First-principles data

We ran r2SCAN+SOC on La2Ni2SnSiAs2 (P4mm, tetragonal) (+1% equibiaxial strain in (001)) and found that its D(E) averaged from about 0.2 eV below to about 0.2 eV above E_F is 0.577 states/eV per atom.
We ran DFT (PBEsol) on Rh3Zn (Imm2) and found that its D(E) averaged from about 0.2 eV below to about 0.2 eV above E_F is 0.692 states/eV per atom and its Fermi velocity averaged over the Fermi surface is 4.191 10⁵ m/s.
When ZrTiSe4 (P2/m, monoclinic) (-1% equibiaxial strain in (001)) is calculated with r2SCAN+D3(BJ), the D(E) averaged from about 0.2 eV below to about 0.2 eV above E_F is 0.098 states/eV per atom, the strain energy is 1.346 meV atom⁻¹ and the mean in-plane stress (negative in compression) is -0.885 GPa.
When A15 Cr3Ir (+1.5% equibiaxial strain in (001)) is calculated with DFT (PBEsol), the D(E) averaged from about 0.2 eV below to about 0.2 eV above E_F is 1.518 states/eV per atom, the strain energy is 8.412 meV atom⁻¹ and the mean in-plane stress (negative in compression) is 7.778 GPa.
When FeSi (P6/mmm) is calculated with TM, the D(E) averaged from about 0.2 eV below to about 0.2 eV above E_F is 0.612 states/eV per atom, the spin polarization near the Fermi level is -54.13 % and the maximum local spin moment is 1.274 Bohr magnetons.
We ran BLYP on Cr2Nb2C3 (C2/m, monoclinic) and found that its D(E) averaged from about 0.2 eV below to about 0.2 eV above E_F is 0.546 states/eV per atom.
When Mn2CrGeS6 (R3, rhombohedral) is calculated with optB88-vdW, the D(E) averaged from about 0.2 eV below to about 0.2 eV above E_F is 0.469 states/eV per atom, the spin polarization near the Fermi level is -91.23 % and the maximum local spin moment is 2.567 Bohr magnetons.
When SnGe3Pb6 (I-4m2, tetragonal) (+1.5% equibiaxial strain in (001)) is calculated with v2-sregTM, the D(E) averaged from about 0.2 eV below to about 0.2 eV above E_F is 0.229 states/eV per atom.
When NiAg2Sn3 (P3m1, trigonal) is calculated with optPBE-vdW, the D(E) averaged from about 0.2 eV below to about 0.2 eV above E_F is 0.547 states/eV per atom.
When Pt2Co7Ni (P3m1, trigonal) (P = 20 GPa) is calculated with DFT (r2SCAN), the D(E) averaged from about 0.2 eV below to about 0.2 eV above E_F is 0.612 states/eV per atom, the spin polarization near the Fermi level is -57.48 % and the maximum local spin moment is 1.884 Bohr magnetons.
We ran DFT (LDA) on 3R-TaS2 (R3m, rhombohedral) (-1% equibiaxial strain in (0001)) and found that its D(E) averaged from about 0.2 eV below to about 0.2 eV above E_F is 0.743 states/eV per atom, its Fermi velocity averaged over the Fermi surface is 2.866 10⁵ m/s, its strain energy is 3.197 meV atom⁻¹ and its mean in-plane stress (negative in compression) is -2.959 GPa.
When Sc3RuIr2Ga3 (P-62m, hexagonal) is calculated with vdW-DF-cx (remark: doubtful), the D(E) averaged from about 0.2 eV below to about 0.2 eV above E_F is 0.769 states/eV per atom.
When HfNbSe2Te2 (Cm, monoclinic) is calculated with r2SCAN+D3(BJ), the D(E) averaged from about 0.2 eV below to about 0.2 eV above E_F is 0.471 states/eV per atom, the G_H is 23.44 GPa, the Young's modulus (Voigt–Reuss–Hill average) is 56.86 GPa and the Poisson's ratio (Voigt–Reuss–Hill average) is 0.213.
We ran rev-vdW-DF2 on HfTaSe4 (P-3m1, trigonal) (+1% equibiaxial strain in (0001)) and found that its D(E) averaged from about 0.2 eV below to about 0.2 eV above E_F is 0.425 states/eV per atom, its strain energy is 1.912 meV atom⁻¹ and its mean in-plane stress (negative in compression) is 1.393 GPa.
When rock-salt ScSe (Fm-3m) (-4.5% biaxial strain in the (111) plane) is calculated with rSCAN, the D(E) averaged from about 0.2 eV below to about 0.2 eV above E_F is 0.541 states/eV per atom, the Fermi velocity averaged over the Fermi surface is 6.646 10⁵ m/s, the strain energy is 30.07 meV atom⁻¹ and the mean in-plane stress (negative in compression) is -5.373 GPa.
When Ni2Pd4Ge3 (Amm2, orthorhombic) (-1% equibiaxial strain in (001)) is calculated with DFT (PBEsol), the D(E) averaged from about 0.2 eV below to about 0.2 eV above E_F is 0.316 states/eV per atom, the strain energy is 1.345 meV atom⁻¹ and the mean in-plane stress (negative in compression) is -1.407 GPa.
We ran DFT (r2SCAN) on Mn4GaC2As (P-6m2, hexagonal) (P = 1.5 GPa) and found that its D(E) averaged from about 0.2 eV below to about 0.2 eV above E_F is 0.463 states/eV per atom, its spin polarization near the Fermi level is -21.43 % and its maximum local spin moment is 2.571 Bohr magnetons.
We ran DFT (PBEsol) on 1T-VSe2 (P-3m1, trigonal) (P = 1 GPa) and found that its D(E) averaged from about 0.2 eV below to about 0.2 eV above E_F is 0.578 states/eV per atom, its Fermi velocity averaged over the Fermi surface is 3.023 10⁵ m/s, its spin polarization near the Fermi level is -0.98 % and its maximum local spin moment is 0.678 Bohr magnetons.
When BaIn6Si2 (P4/mmm, tetragonal) is calculated with HSE03+SOC, the D(E) averaged from about 0.2 eV below to about 0.2 eV above E_F is 0.453 states/eV per atom.
When Mo4S3 (R-3m) (on the lattice of Bi4S3) is calculated with r2SCAN+rVV10, the D(E) averaged from about 0.2 eV below to about 0.2 eV above E_F is 0.738 states/eV per atom.
We ran DFT (r2SCAN) on BaPdP2 (Cmcm) and found that its D(E) averaged from about 0.2 eV below to about 0.2 eV above E_F is 0.334 states/eV per atom.
Experiment gives Cu0.5Ni0.5 (alloy, Fm-3m) a Young's modulus of 200 GPa (film, homogeneous annealed foil, (111) texture, in-plane, microtensile test). When CuNi (Pmma, orthorhombic) is calculated with DFT (PBEsol), the D(E) averaged from about 0.2 eV below to about 0.2 eV above E_F is 1.338 states/eV per atom, the G_H is 71.61 GPa, the Young's modulus (Voigt–Reuss–Hill average) is 191.8 GPa, the Poisson's ratio (Voigt–Reuss–Hill average) is 0.339, the polycrystalline longitudinal sound velocity is 5.597 km/s and the speed of sound (shear waves, polycrystal) is 2.760 km/s.
We ran rSCAN on WAs2 (Cmc21) (-1.5% uniaxial strain along [001], other dimensions held) and found that its D(E) averaged from about 0.2 eV below to about 0.2 eV above E_F is 0.181 states/eV per atom.
When Ti2S (P63/mmc, hexagonal) is calculated with DFT (r2SCAN), the D(E) averaged from about 0.2 eV below to about 0.2 eV above E_F is 0.691 states/eV per atom, the G_H is 72.11 GPa, the Young's modulus (Voigt–Reuss–Hill average) is 183.3 GPa, the c11 is 192.4 GPa, the c12 is 95.93 GPa and the c13 is 86.28 GPa.
When Ba3IrO6 (Fm-3m, cubic) is calculated with TPSS, the D(E) averaged from about 0.2 eV below to about 0.2 eV above E_F is 0.231 states/eV per atom, the spin polarization near the Fermi level is 74.55 % and the maximum local spin moment is 1.597 Bohr magnetons.
When ZrTl6 (Fm-3m, cubic) is calculated with DFT (r2SCAN) (remark: doubtful), the D(E) averaged from about 0.2 eV below to about 0.2 eV above E_F is 0.479 states/eV per atom.
When Gd3Se2F4 (I4/mmm, tetragonal) (in the Gd3S2F4 lattice) is calculated with hybrid DFT (HSE06), the D(E) averaged from about 0.2 eV below to about 0.2 eV above E_F is 0.184 states/eV per atom, the spin polarization near the Fermi level is 66.86 % and the maximum local spin moment is 7.047 Bohr magnetons.
When MnRuSi2 (P21, monoclinic) is calculated with DFT (r2SCAN), the D(E) averaged from about 0.2 eV below to about 0.2 eV above E_F is 0.268 states/eV per atom, the spin polarization near the Fermi level is -43.23 % and the maximum local spin moment is 2.986 Bohr magnetons.
We ran HSEsol on MnCo2Al3 (P4/mmm) and found that its D(E) averaged from about 0.2 eV below to about 0.2 eV above E_F is 0.202 states/eV per atom, its spin polarization near the Fermi level is 5.28 % and its maximum local spin moment is 4.145 Bohr magnetons.
When TiNb4N5 (C2/m, monoclinic) (P = 12 GPa) is calculated with DFT (LDA), the D(E) averaged from about 0.2 eV below to about 0.2 eV above E_F is 0.411 states/eV per atom.
We ran DFT (r2SCAN) on YCo2B2 (I4/mmm, tetragonal) and found that its D(E) averaged from about 0.2 eV below to about 0.2 eV above E_F is 0.313 states/eV per atom.
When BaYCuNiO5 (P4mm, tetragonal) is calculated with DFT (PBEsol), the D(E) averaged from about 0.2 eV below to about 0.2 eV above E_F is 0.411 states/eV per atom.